compound, space group, method, states at the Fermi level [per eV per atom]
LaYIn2, "Pmmm, no. 47", r²SCAN, 0.54